r2SCAN+rVV10 run on trigonal AlSeBr (space group P3m1, no. 156) finished: mass density = 3.77 g cm⁻³, formation energy with respect to competing phases = -12 meV per atom, E_coh = 3.76 eV atom⁻¹ [experimental value: AlSeBr (monoclinic, P21/m): density = 2.98 g/cm³]